First-principles data

CaY2InN [P4/mmm, no. 123] by HSE → second-order elastic constant C33 146.7 GPa, second-order elastic constant C44 67.98 GPa, Poisson's ratio (Hill) 0.172, polycrystalline P-wave velocity 5.758 km s⁻¹, polycrystalline transverse sound velocity 3.623 km s⁻¹, Debye temperature ΘD from the average sound velocity 420.2 K
LaCoGa5 [P4/mmm] by HSE → second-order elastic constant C33 177.0 GPa, second-order elastic constant C44 50.73 GPa, Poisson's ratio (Hill) 0.218, polycrystalline P-wave velocity 4.854 km s⁻¹, polycrystalline transverse sound velocity 2.916 km s⁻¹, Debye temperature ΘD from the average sound velocity 363.5 K
GaAlPAs [R3m, no. 160] by r²SCAN → second-order elastic constant C33 166.6 GPa, second-order elastic constant C44 44.66 GPa, Poisson's ratio (Hill) 0.245, Vickers hardness (empirical model) 7.546 GPa, polycrystalline P-wave velocity 6.156 km s⁻¹, polycrystalline transverse sound velocity 3.579 km s⁻¹
La2YO3 [P-3m1] by HSE → second-order elastic constant C33 177.2 GPa, second-order elastic constant C44 90.93 GPa, Poisson's ratio (Hill) 0.271, polycrystalline P-wave velocity 5.638 km s⁻¹, polycrystalline transverse sound velocity 3.159 km s⁻¹, Debye temperature ΘD from the average sound velocity 417.2 K
Hf2ZrVN4 [P3m1] by GGA-PBEsol → second-order elastic constant C33 555.5 GPa, second-order elastic constant C44 105.1 GPa, Poisson's ratio (Hill) 0.280, polycrystalline P-wave velocity 6.621 km s⁻¹, polycrystalline transverse sound velocity 3.658 km s⁻¹, Debye temperature ΘD from the average sound velocity 549.5 K
AgMg2InO4 [I-42m, no. 121] by GGA-PBEsol → second-order elastic constant C33 138.3 GPa, second-order elastic constant C44 35.31 GPa, Poisson's ratio (Hill) 0.395, polycrystalline P-wave velocity 5.311 km s⁻¹, polycrystalline transverse sound velocity 2.214 km s⁻¹, Debye temperature ΘD from the average sound velocity 311.1 K
CsNa2Sb [R3m] by GGA-PBEsol → second-order elastic constant C33 18.66 GPa, second-order elastic constant C44 2.09 GPa, Poisson's ratio (Hill) 0.273
AgCu6In [P-6m2, no. 187] by GGA-PBEsol → second-order elastic constant C33 254.3 GPa, second-order elastic constant C44 42.08 GPa, Poisson's ratio (Hill) 0.352, polycrystalline P-wave velocity 4.603 km s⁻¹, polycrystalline transverse sound velocity 2.200 km s⁻¹, Debye temperature ΘD from the average sound velocity 312.1 K
TaZnBi [I4/mmm] by HSE → second-order elastic constant C33 98.53 GPa, second-order elastic constant C44 44.75 GPa, Poisson's ratio (Hill) 0.298, polycrystalline P-wave velocity 3.359 km s⁻¹, polycrystalline transverse sound velocity 1.802 km s⁻¹, Debye temperature ΘD from the average sound velocity 217.7 K
GaAl3As4 [I-42m, no. 121] by GGA-PBEsol → second-order elastic constant C33 108.0 GPa, second-order elastic constant C44 51.96 GPa, Poisson's ratio (Hill) 0.263, Vickers hardness (empirical model) 6.068 GPa, polycrystalline P-wave velocity 5.534 km s⁻¹, polycrystalline transverse sound velocity 3.137 km s⁻¹
SrRuIrSi2 [I-4m2, no. 119] by GGA-PBEsol → second-order elastic constant C33 133.1 GPa, second-order elastic constant C44 80.39 GPa, isotropically averaged Drude plasma energy 4.003 eV, Drude plasma frequency for light polarized in the basal plane 3.525 eV, intraband plasma energy for polarisation parallel to the c axis 4.818 eV, orientation-averaged ρλ product 15.95 10⁻¹⁶ Ω m²
LaCoPoO6 [P312, no. 149] by GGA-PBEsol → second-order elastic constant C33 169.9 GPa, second-order elastic constant C44 56.79 GPa, Poisson's ratio (Hill) 0.332, polycrystalline P-wave velocity 5.537 km s⁻¹, polycrystalline transverse sound velocity 2.776 km s⁻¹, Debye temperature ΘD from the average sound velocity 389.4 K
Sc2RuPt [P4/mmm, no. 123] by r²SCAN → second-order elastic constant C33 269.9 GPa, second-order elastic constant C44 61.89 GPa, Poisson's ratio (Hill) 0.302, polycrystalline P-wave velocity 5.122 km s⁻¹, polycrystalline transverse sound velocity 2.726 km s⁻¹, Debye temperature ΘD from the average sound velocity 353.6 K
IrCuZn4Si2 [P-6m2, no. 187] by GGA-PBEsol → second-order elastic constant C33 236.1 GPa, second-order elastic constant C44 28.89 GPa, Poisson's ratio (Hill) 0.376, polycrystalline P-wave velocity 4.726 km s⁻¹, polycrystalline transverse sound velocity 2.108 km s⁻¹, Debye temperature ΘD from the average sound velocity 292.6 K
RbCrS2 [R3m] by GGA-PBEsol → second-order elastic constant C33 116.5 GPa, second-order elastic constant C44 32.20 GPa, maximum site-projected spin moment 2.846 μ_B, Poisson's ratio (Hill) 0.256, polycrystalline P-wave velocity 5.146 km s⁻¹, polycrystalline transverse sound velocity 2.947 km s⁻¹
Zr4Ge2CN [P-3m1, no. 164] by GGA-PBEsol → second-order elastic constant C33 276.9 GPa, second-order elastic constant C44 117.5 GPa, Poisson's ratio (Hill) 0.260, polycrystalline P-wave velocity 6.381 km s⁻¹, polycrystalline transverse sound velocity 3.634 km s⁻¹, Debye temperature ΘD from the average sound velocity 479.2 K